Computed values

WHf3O8 (Pmmm), +3% biaxial strain in the (001) plane
functional: WC
remark: doubtful: the average over energy may be far from the value at the Fermi level itself, and can even change the other way
DOS within ~0.4 eV of EF: 0.416 states/eV per atom

WReS2Se2 (Pm), +4.5% biaxial strain in the (001) plane, other dimensions held
functional: r2SCAN
remark: doubtful: the average over energy may be far from the value at the Fermi level itself, and can even change the other way
DOS within ~0.4 eV of EF: 0.389 states/eV per atom